Task: estimate the r2SCAN+rVV10 result for the reaction O-H* + MgCp2 → O-Mg(C5H5)* + CpH (first ligand exchange) on amorphous SiO2 with 4.1 OH per nm² (1.45 nm² cell) (remark: one patch of a glass that a learned potential made; the reference surface relaxed to a lower form).
Answer: Hirshfeld atomic charge q of the Mg reaction center at the transition state 0.47 e, E_HOMO − E_vac of the slab after the reaction step with any gaseous product removed -5.92 eV, slab ε_LUMO referenced to the vacuum level (after the step, any evolved gas removed) -1.67 eV and outward dipole of the supercell after the reaction and removal of any gaseous by-product, minus that of the pre-reaction surface 0.10 e Å